First-principles data

Q: What does r2SCAN + transition-state theory with a kT/h prefactor give for an O vacancy near the SiO2/Si(001) interface (model 2) (1.4 Å into the Si from interface 1, total charge 0, reaction: Si-Si + H2S → Si-SH + H-Si) (remark: one path at one site in one model; may include a change elsewhere in the stack; not checked against measurements)?
A: The log10 of the zero-point-corrected forward rate per second (at 125 °C) is 0.4, the log10 of the zero-point-corrected forward rate per second (at 400 °C) is 5.8, the log10 of the zero-point-corrected reverse rate per second (at 125 °C) is -6.8 and the log10 of the zero-point-corrected reverse rate per second (at 400 °C) is 1.5.